Simulation summary

Formula; Space group; Method; Formation energy [eV atom⁻¹]
tetragonal Cl2 Cs3 I5 Pb2; I4/mmm; r2SCAN+rVV10; -1.4
orthorhombic Cu1 La1 Pd2; Pnma; r²SCAN; -0.6
tetragonal Ge1 Ni6 Sn1; P4/mmm; r²SCAN; -0.2
tetragonal Pt1 Rh2 Y3; P4/mmm; r²SCAN; -1.0
TaNbV2Ni2; Amm2; r²SCAN; -0.2
monoclinic Ba3 Rh2 Zn1; P21/c; r²SCAN; -0.3
trigonal Lu1 O6 Sb1 Sn1; P312; r²SCAN; -2.3
triclinic Au1 Sn1 Te3; P-1; r2SCAN+rVV10; -0.1
monoclinic Ag1 Sc1 Te2; P2/m; r2SCAN+rVV10; -0.9
triclinic B1 Mg2 P1 Pd6; P-1; r²SCAN; -0.5
tetragonal Cu4 Pd3 Pt1; P4/mmm; r²SCAN; -0.1
trigonal Ba3 O9 Tc1 Y2; P-3m1; r²SCAN; -3.0